DFT results

| crystal | symmetry | case | functional | remark | result |
|---|---|---|---|---|---|
| Pt7Cu | Fm-3m, No. 225 | +2% uniaxial strain parallel to [111] | PET-OMAD-S (machine-learned potential) | - | strain-induced change in total energy 4.129 meV per atom; σ_uniaxial (tensile > 0) 4.475 GPa |
| Hf2PtNiSi4 | Pm, No. 6 | biaxially strained by -1.5% in the (001) plane | PET-OMat-S (machine-learned potential) | - | strain-induced change in total energy 4.373 meV per atom; mean in-plane stress (negative in compression) -3.056 GPa |
| V3Se4 | P-1 | +1.5% uniaxial strain along [001], other dimensions held | DFT (r2SCAN) | doubtful | strain-induced change in total energy 7.385 meV per atom; σ_uniaxial (tensile > 0) 1.545 GPa |
| Ba2In5Al3 | P-4m2, No. 115 | biaxially strained by -1.5% in the (001) plane | MACE-MPA-0 (machine-learned potential) | - | strain-induced change in total energy 2.142 meV per atom; mean in-plane stress (negative in compression) -0.849 GPa |
| RuAsSe | P21, No. 4 | biaxially strained by +2% in the (001) plane | DFT (PBEsol) | - | strain-induced change in total energy 14.30 meV per atom; mean in-plane stress (negative in compression) 6.468 GPa |
| L12 Fe3Ga | - | -2.25% uniaxial strain parallel to [111] | PET-OMat-S (machine-learned potential) | - | strain-induced change in total energy 5.279 meV per atom; σ_uniaxial (tensile > 0) -6.301 GPa |
| PtCoO2 | R-3m, No. 166 | +1.5% uniaxial strain parallel to [0001] | PET-OMAD-S (machine-learned potential) | - | strain-induced change in total energy 3.542 meV per atom; σ_uniaxial (tensile > 0) 7.566 GPa |
| Al2TiO5 | Pnnm, No. 58 | biaxially strained by +2% in the (010) plane | DFT (r2SCAN) | doubtful: two programs disagree under PBEsol | strain-induced change in total energy 7.739 meV per atom |